Calculated properties

[PET-OMAD-S (machine-learned potential)] hexagonal MoReO6 (space group No. 191): mean atomic volume = 14.7 Å3/atom
[PET-OMat-S (machine-learned potential)] NiZnPb2 (space group P-3m1): mean atomic volume = 22.0 Å3/atom
[DFT (PBE)] rhombohedral perovskite potassium niobate, biaxial ε∥ = -0.8%, (0001) plane: a = 5.689 Å, unit cell dimension c = 7.087 Å, density = 4.514 g/cm³, average nearest-neighbour interatomic distance = 2.072 Å, shortest O–neighbor distance in the first coordination shell = 1.894 Å, maximum distance from O to its first-shell neighbors = 1.894 Å; vs experimental value: unstrained KNbO3 (perovskite type): density 4.62 g/cm³ (X-ray cell volume)
[DFT-LDA] zirconium diselenide, 2D sheet: average in-plane Young's modulus Y2D = 70.69 N/m
[DFT (PBEsol)] trigonal magnesium antimonide (space group No. 164) (remark: without LO-TO splitting): highest Γ-point phonon frequency = 247 cm-1
[GFN1-xTB (tight binding)] TiMoS4 (space group P-6m2) (remark: doubtful: it relaxed to a cell whose proportions differ from the given one's by over 8%): calculated smallest direct gap = 0.503 eV
[DFT (PBE)] tetragonal ordered Ga0.2Al0.8Sb (space group No. 82): density = 4.322 g/cm³, average nearest-neighbour interatomic distance = 2.696 Å, a = 9.849 Å, unit cell dimension c = 6.229 Å, mean distance d_avg of the 4 nearest atoms from the Sb site = 2.697 Å
[DFT (PBEsol)] trigonal ZrSiC2 (space group No. 156), P = 6 GPa: a = 3.257 Å, unit cell dimension c = 38.73 Å, density = 4.681 g/cm³, average nearest-neighbour interatomic distance = 1.964 Å, shortest Si–neighbor distance in the first coordination shell = 1.832 Å, maximum distance from Si to its first-shell neighbors = 1.966 Å
[rev-vdW-DF2] trigonal Si8C7Ge (space group No. 156): mean atomic volume = 11.9 Å3/atom
[GW (G0W0 from PBE)] tetragonal Sc2BaSi2 (space group No. 99): calculated smallest direct gap = 1.333 eV
[PET-OMAD-S (machine-learned potential)] hexagonal TiSiC2 (space group No. 186): C44 = 43.47 GPa, polycrystalline Poisson's ratio ν (Hill average) = 0.320, longitudinal sound speed in the polycrystalline material = 8.838 km s⁻¹, polycrystalline transverse sound velocity = 4.552 km s⁻¹, Debye temperature from elastic constants = 669.5 K
[DFT (PBEsol)] trigonal rubidium hexafluorostannate (space group No. 164): density = 4.418 g/cm³, average nearest-neighbour interatomic distance = 2.195 Å, a = 6.046 Å, unit cell dimension c = 4.793 Å, mean distance d_avg of the 12 nearest atoms from the Rb site = 3.028 Å